Simulation summary

At the r2SCAN level, BeP2N4 [#82] (temperature: 300, doping: 19) shows a complexity factor at 300 K under 10¹⁹ cm⁻³ hole doping of 6.0, a power factor S²σ at optimal hole doping at 300 K for a relaxation time of 10 fs of 32.6 μW/(cm K²), a maximum p-type power factor along the best axis at 300 K (τ = 10 fs) of 40.2 μW/(cm K²) and a p-type power factor anisotropy at 300 K (best-axis peak over worst-axis value at the same doping) of 2.3.